AgGaSeTe (I212121) | r²SCAN+rVV10 | donor level depth EC − ED (hydrogenic model) 9.4 meV | effective Bohr radius of a hydrogenic donor 67.2 angstrom | total (electronic + ionic) dielectric constant ε0 for screening of a point charge 11.4
AlIr2Nb(213) surface (I4/mmm) | DFT (r2SCAN) | γ_surf 2.30 J/m²
B36Sc17Ti (R-3m) | DFT (r2SCAN) | bulk modulus B0 199 GPa
K2Co3V2O8(OH)2 (C2/m) | r²SCAN+U | net magnetic moment μ 0.00 μ_B/atom
Zr7V(P2O7)8 (P-1) | PBE0 | calculated band gap Eg 3.91 eV
Ba3O16PbSn12(21-30) surface (P-6) | DFT (r2SCAN) | γ_surf 0.45 J/m²
Ca2In (Pnma) | DFT (r2SCAN) | mass density 3.36 g/cm^3 | decomposition energy ΔEd (compound minus competing phases) -2 meV/atom | E_coh 2.66 eV atom⁻¹ | electronic DOS g(EF) 0.65 per eV per atom
Cu6TiMoSe8 (P-42m) | DFT (r2SCAN) | calculated band gap Eg 0.00 eV
Bi2GeS4 (R-3m) | vdW-DF3-opt2 | mean atomic volume 24.2 Å^3/atom
MoPt3Si4 (Pnma), single arsenic impurity atom | DFT (r2SCAN) | solution energy of As 0.40 eV | solution energy of As at the solubility limit 0.83 eV | As impurity relaxation volume Ω_rel 2.8 Å³
Ba6Bi3O2 (I4/mmm) | r²SCAN+rVV10, for its lowest face | specific surface energy 0.32 J/m² | work function 3.30 eV
ordered In0.75Al1.25O3 (Ia-3d) | r²SCAN, harmonic | min ω_opt(Γ) (r2SCAN, < 0 if imaginary) 94 cm⁻¹ | highest zone-centre mode frequency from r²SCAN, neglecting LO–TO splitting 901 cm⁻¹ | lowest cell-doubling phonon frequency (r2SCAN, negative if imaginary) 89 cm⁻¹ | r2SCAN imaginary soft-mode frequency (most negative value, 0 if none) 0 cm⁻¹ | highest frequency in the r²SCAN phonon dispersion 901 cm⁻¹ | centre of gravity of the r²SCAN vibrational density of states 426 cm⁻¹